Computed values

With CCSD(T)//ωB97X-D3(BJ), we obtain for the gas-phase dissociative ionization e⁻ + MoO2(NEtMe) → MoO(NEtMe) + O⁺ + 2 e⁻ (remark: not checked against measurements; a large triples correction) a minimum energy thermochemically required for the reaction at 0 K of 20.25 eV.

With r²SCAN+rVV10//rev-vdW-DF2, we obtain for Al(CH3)2Br* → Al(CH3)Br* + CH3* on D0₂₃ ZrAl3(110) (Al-terminated) (remark: the same calculation in rev-vdW-DF2 missed its lab check; no saddle, as the path falls straight to the products; the top lies below the separated reactants or products) a ΔE_max of the proposed path vs. adsorbed reactant of -0.01 eV and a maximum energy along the proposed reaction path, relative to the gas-phase reactant of -1.68 eV.

With BEEF-vdW on rescaled rev-vdW-DF2 geometries, we obtain for W substituting for one Si atom at a depth of 3.4 Å in Si/Ti-terminated TiSi(210) (unit-cell axes b < c < a) (remark: the same calculation in rev-vdW-DF2 missed its lab check on pure metals) a substitution energy of W for Si relative to bulk W and bulk Si of 3.19 eV and an E_seg (vs. equivalent site 5.0 Å deep, negative when this site is preferred) of -0.06 eV.

Calculations on 2H-WSe2:Tc (P63/mmc, [Tc] = 6.7×10²⁰ cm⁻³, 4.17% of W sites) (bulk, supercell with neutral dopants, fixed undoped r2SCAN+rVV10 lattice, Wyckoff site symmetry mm2, spin-orbit coupling omitted) with LAK on r²SCAN+rVV10 geometries (remark: not checked against measurements; another form is close in energy, and other methods may prefer it) yield a theoretical band centre of the majority-spin Tc d impurity band in the band gap above the VBM of 0.66 eV, a theoretical bottom edge of the Tc d level (majority spin) in the gap relative to the VBM of 0.54 eV, a theoretical upper edge of the majority-spin Tc d in-gap level relative to the VBM of 0.72 eV, a filling of the majority-spin Tc d level in the gap of 100 % and a PDOS weight on Tc of the majority-spin Tc-d in-gap state of 31 %.

With rev-vdW-DF2, we obtain for gaseous Cd(C6H10NS2)2(py) (C6H10NS2 has SMILES S=C([S-])N1CCCCC1) (from the crystal with space group P21/c, 4 formula units per primitive cell) a dipole moment μ of 2.59 D, a mean Cd-S bond length of 2.635 Å and a mean Cd-N bond length of 2.377 Å.

Calculations on a 6-layer stack of MoS2 in AbA CaC BcB CaC AbA BcB stacking (sites lettered from the bottom, anions in capitals) with rev-vdW-DF2 (remark: not checked against measurements) yield an a (fixed at the monolayer value) of 3.163 Å, a potential step ΔV (upper minus lower vacuum) of -63.4 mV and a perpendicular 2D polarization P⊥ (positive from bottom to top) of -0.561 pC/m.

With r²SCAN-D4//ωB97X-D3(BJ), we obtain for the gas-phase reaction Ti(NH2)Br3 + NH3 → Ti(NH2)2Br2 + HBr (remark: the same calculation in ωB97M-V missed its lab check on transition metals' reaction enthalpies) a 298 K reaction enthalpy of 70.7 kJ mol⁻¹.

Calculations on a Si atom (bonded to 2 H and 2 N) of intact adsorbed SiH2(NHtBu)2 on dehydrated amorphous SiO2 with strained, exposed Si sites and 1.4 free OH/nm² (adsorbed at a surface density of 0.69 × 10¹⁴ per cm²) with PBEsol ΔSCF on r²SCAN+rVV10 geometries (remark: not checked against measurements; one small patch, and a learned potential made the glass; the surface is metastable, as it has a lower form) yield a core-level Si 2p3/2 binding-energy shift (relative to Si bonded to 2 H and 2 N in gaseous SiH2(NHtBu)2) of 1.48 eV.

With r2SCAN, we obtain for an In atom (bonded to 5 O; to 6 O without the defect; 3.13 Å from the defect) at an O vacancy holding two H (charge +2; as one H on metal and a hydroxyl; the missing O was bonded to 4 In; nearest metals In at 2.2 Å, In at 2.2 Å, In at 2.2 Å, In at 2.7 Å and In at 3.8 Å) in amorphous In-Ga oxide (In:Ga = 3:1) (remark: not checked against measurements; a learned potential made the glass; without the cell's charged background, about 0.2 eV higher per unit of positive charge; with the core hole its sign may differ) an initial-state contribution to the In 1s binding energy shift from the average over In atoms in the defect-free film of 0.43 eV and an initial-state contribution to the In 1s binding energy shift, referenced to the same atom with no defect present of 0.34 eV.

With r2SCAN, we obtain for Na interstitial near the amorphous HfO2/amorphous InGaZn4O7 interface (1.0 Å into the amorphous InGaZn4O7 from interface 2, bonded to 6 O + 1 Zn at charge +1, Fermi level at the VBM of amorphous InGaZn4O7, against bcc Na) (remark: one site in one model; includes a wider rearrangement of the stack; the defect moves or rebonds away from this site; not checked against measurements) an E_f (q = +1) of -2.80 eV.

With rev-vdW-DF2, we obtain for subsurface interstitial H under the W(100) surface (1.2 H atoms/nm², most stable site up to 2.15 Å deep) a frequency ν of the softest of the three localized H modes with the host held fixed of 645 1/cm, a median of the three hydrogen vibration frequencies in the rigid-lattice approximation of 1439 1/cm and a H vibrational frequency (highest of three modes, frozen lattice) of 1680 1/cm.

With HSE06, we obtain for substitutional titanium on the zirconium site (Ti_Zr) in baddeleyite (zirconia) (charge -1, spin 1/2, about C1 symmetry, nucleus: O with 2 Zr at 2.04 to 2.06 Å and 1 Ti at 2.06 Å, 2.06 Å from the atom with the most spin) a Fermi contact hyperfine coupling a_iso of ¹⁷O of 2.84 MHz, a uniaxial hyperfine constant b of the oxygen-17 nucleus (A∥ = a + 2b) of -1.10 MHz, an e²qQ/h for ¹⁷O of -0.58 MHz, an EFG asymmetry parameter η of 0.79, an atomic spin population (Voronoi partitioning) of 0.000 electrons and an integrated p spin density inside the atomic PAW sphere of -0.006 electrons.

Calculations on a primary knock-on gallium atom in GaN (gallium nitride) (P6_3mc) (wurtzite phase, PKA bonded to 4 N, 192 atoms, T = 0 K, launched ~3° off [11-20] and 33° off the vector to a bonded neighbor, aimed to miss the Ga atom 3.2 Å ahead by 0.2 Å) with r²SCAN molecular dynamics yield a maximum excursion d_max of the primary knock-on atom (PKA) following a recoil of 35.7 eV of 2.11 Å, a maximum excursion d_max of the primary knock-on atom (PKA) following a recoil of 42.8 eV of 2.24 Å, a maximum excursion d_max of the primary knock-on atom (PKA) following a recoil of 51.4 eV of 2.39 Å and a maximum excursion d_max of the primary knock-on atom (PKA) following a recoil of 61.6 eV of 2.55 Å.

With r²SCAN on r²SCAN+rVV10 geometries, we obtain for a Br atom (bonded to Ti; one of 2 alike) of intact adsorbed TiBr4 on CoSi2(111) (bare, Si-Co-Si termination) (adsorbed at a surface density of 0.91 × 10¹⁴ per cm²) (remark: partly dissociated, with a bond stretched by over 18%; at best metastable, as a reacted form is lower) a Bader charge on Br in the ground state of -0.51 e, a QTAIM charge of Br in the presence of the core hole, including the hole's charge of 0.04 e, a ΔN_Bader of the adsorbate (core-hole state minus ground state, overestimates charge transfer) of 0.71 and a spread of initial-state Br 3d5/2 binding-energy shifts over like sites (maximum minus minimum) of 0.28 eV.

Calculations on randomly placed Cu atoms on Mo sites in Mo (Im-3m) (3.0 per 100 lattice sites) with PBEsol yield a g(EF), electronic density of states per atom at the Fermi level of 0.58 states/(eV atom).

Calculations on an O atom (bonded to 2 Si at 1.61 to 1.68 Å with an angle of 125°; 2.5 Å from the defect's centre; 0.9 Å into the amorphous SiO2 from the interface at the Si face (0001) of 4H-SiC) at an O vacancy with added H (charge +1; 0.8 Å into the amorphous SiO2 from the interface at the Si face (0001) of 4H-SiC) in a stack of N-incorporated SiO2 on the polar surfaces of 4H-SiC with PBEsol ΔSCF on HSE06 geometries (remark: atoms' shifts narrowly missed their lab check; one small model of the interface; a lower structure may be missing) yield an EB(O 1s, with defect) − EB(O 1s, same atom without defect) of 0.97 eV, an O 1s initial-state shift referenced to the same atom without the defect of 1.09 eV and a final-state contribution to the O 1s core-level shift relative to the same atom without the defect of -0.12 eV.